Calculated properties

Within LAK ΔSCF on r2SCAN geometries, an In atom (neighbours O at 2.07, 2.08 and 2.12 Å; H at 1.76 Å; nearest metal Ga at 3.28 Å; 1.76 Å from the defect) at an O vacancy holding two H (charge +2; as one H on metal and a hydroxyl; the missing O was bonded to 2 In and 1 Ga; nearest metals In at 2.1 Å, In at 2.4 Å, Ga at 2.4 Å, Ga at 3.2 Å and Zn at 3.5 Å) in amorphous In-Ga-Zn oxide (In:Ga:Zn = 3:1:2) (remark: not checked against measurements; a learned potential made the glass; without the cell's charged background, about 0.2 eV higher per unit of positive charge) is found to have a ΔE$_{B}$(In 3d) with respect to the pristine-film In average of 0.43 eV.
An In atom (with a share of the trapped electrons; neighbours O at 2.10, 2.12 and 2.19 Å; nearest metal Zn at 2.53 Å; 1.8 Å from the defect) at an O vacancy (charge 0; the missing O was bonded to 2 In and 1 Zn; nearest metals In at 1.8 Å, Zn at 2.1 Å, In at 2.5 Å, Ga at 3.1 Å and Ga at 3.6 Å) in amorphous InGaZnO4 of low density (5.24 g/cm³) was studied in LAK ΔSCF on r2SCAN geometries (remark: not checked against measurements; a learned potential made the glass), where its ΔE$_{B}$(In 3d) with respect to the pristine-film In average equals 0.08 eV.
Within LAK ΔSCF on r2SCAN geometries, an In atom (neighbours O at 2.02, 2.06, 2.08, 2.20 and 2.56 Å; nearest metal Ga at 3.33 Å) in amorphous oxide with a metal composition of In:Ga:Zn = 1:4:1 (undefected host, quenched structure no. 1) (remark: not checked against measurements; a learned potential made the glass) is found to have a ΔE$_{B}$(In 3d) with respect to the pristine-film In average of 0.11 eV.
An In atom (with a share of the trapped electrons; neighbours O at 2.05, 2.23, 2.37 and 2.63 Å; nearest metal In at 2.90 Å; 1.44 Å from the defect) at an O vacancy holding one H (charge -1; as H on metal; the missing O was bonded to 2 In and 1 Ga; nearest metals In at 1.4 Å, In at 1.8 Å, Ga at 2.3 Å, Zn at 3.4 Å and Zn at 3.4 Å) in amorphous In-Ga-Zn oxide (In:Ga:Zn = 1:3:2) was studied in LAK ΔSCF on r2SCAN geometries (remark: not checked against measurements; a learned potential made the glass; metals trap two of the electrons, and in HSE06 such forms are almost never as stable as charge +1; without the cell's charged background, about 0.2 eV higher per unit of positive charge), where its ΔE$_{B}$(In 3d) with respect to the pristine-film In average equals -0.34 eV.